First-principles data

Compound  Case  Method  Remark  Switching barrier [meV per formula unit]
boron-doped wurtzite Ga0.75Sc0.25N (16.7% of cation sites)  no applied stress, one quasirandom Ga28Sc12B8N48 supercell, lowest-energy route found for polarity inversion of 48 f.u., path unconstrained  r2SCAN  not checked against measurements  30.3